## monoclinic ZrO2 (P21/c), interstitial F next to interstitial H, charge +1, spin 1/2, about C1 symmetry
HSE06 hybrid DFT results
total spin population on the F atoms: 0.08 electrons
total spin population on the H atoms: 0.00 electrons
total spin population on the O atoms: 0.95 electrons
total spin population on the Zr atoms: -0.03 electrons

## monoclinic GaInO₄Zn (No. 10), Fᵢ-Hᵢ complex, Ga and Zn ordered in rows, charge +1, spin 1/2, about C1 symmetry
DD-PBE0 on HSE06 geometries results
remark: a lower, rearranged state exists
total spin population on the F atoms: 0.01 electrons
total spin population on the Ga atoms: -0.02 electrons
total spin population on the H atoms: 0.00 electrons
total spin population on the In atoms: 0.00 electrons
total spin population on the O atoms: 1.00 electrons
total spin population on the Zn atoms: 0.01 electrons